DFT results

S diffusion along the coincidence interface of Ir(111) with two sheets of graphene, coincidence lattice of 13:16 surface meshes, azimuthal rotation 13.9°, graphene strained by -0.5% and -0.5% by r2SCAN+rVV10 (remark: the same calculation in r2SCAN missed its lab check; an idealized interface) => migration barrier of the S interstitial or interstitialcy (along [-101]) 0.90 eV, migration barrier of the S interstitial or interstitialcy (along [1-21]) 0.90 eV